Within rVV10, C10H16N2O2 (P-1) (at 0.5 GPa) (remark: doubtful: the cell isn't fully relaxed) is found to have a frequency of the lowest Γ-point optical mode (negative values denote imaginary frequencies) of 76.25 cm⁻¹.
Within PET-MAD-S 1.6 (machine-learned potential), Ba2Pt4CuGe3 (P-4m2, tetragonal) is found to have a frequency of the lowest Γ-point optical mode (negative values denote imaginary frequencies) of 32.90 cm⁻¹.
Within SevenNet-0 (machine-learned potential), Hf4BC3 (Pm-3m) is found to have a frequency of the lowest Γ-point optical mode (negative values denote imaginary frequencies) of 106.3 cm⁻¹.
Mn4Co3Pt (P4/mmm, tetragonal) was studied in PET-OMat-S (machine-learned potential), where its frequency of the lowest Γ-point optical mode (negative values denote imaginary frequencies) equals 82.38 cm⁻¹.